Formula	Symmetry	Method	Energy of mixing from KI and RbI in the Fm-3m structure [meV/atom]
RbK3I4	Pm-3m	PBE	5.134